GGA-PBEsol predicts that P42/nmc-phase HfO2 whose cation sites are 6.25% Sc and whose O sites are 1.56% vacant, the vacancies compensating the dopant (in-plane cell vectors of the polar phase's (001) plane scaled by -3% biaxial strain, own orientation of lowest energy, one special quasi-random Hf30Sc2O63 cell) (remark: not checked against measurements) has a calculated bandgap (counting any defect levels) of 4.02 eV.